O8 Sn1 Te3 (Ia-3, No. 206), N_O, site 16c at 0.17 0.17 0.17, in the growth that favours it most by r²SCAN with HSE06 band edges -> E_form at the VBM (q = +3) -1.13 eV, E_form at the VBM (q = +2) 0.40 eV, E_form at the VBM (q = 0) 3.78 eV, E_form at the VBM (q = -1) 5.30 eV
4H-SiC, C_i by r²SCAN with HSE06 band edges -> photoluminescence linewidth at room temperature for recombination of a valence-band hole with the defect in charge state 0 0.54 eV
Ag2GaAlSe4 (I-4), (110) surface, ending in Se over AgAl, from the bulk band edges by r²SCAN+rVV10 -> ionization potential (IP) 5.84 eV
ordered Ba0.5Ca0.5Ga2O4 (Imm2, No. 44), V_O, site 4d at 0 0.33 0.08 by r²SCAN with HSE06 band edges (remark: further charges may be stable) -> zero-phonon line energy E_ZPL for capture of an electron by the defect with charge +1 2.82 eV, reorganization energy for electron capture by the q = +1 defect 1.39 eV, mean phonon energy ħω for electron capture at q = +1 47 meV, S (Huang–Rhys, lower bound) for e⁻ capture at q = +1 29.8, classical ΔEb for nonradiative electron capture at charge +1 0.37 eV, photoluminescence peak energy for radiative recombination of a conduction-band electron with the defect in charge state +1 1.43 eV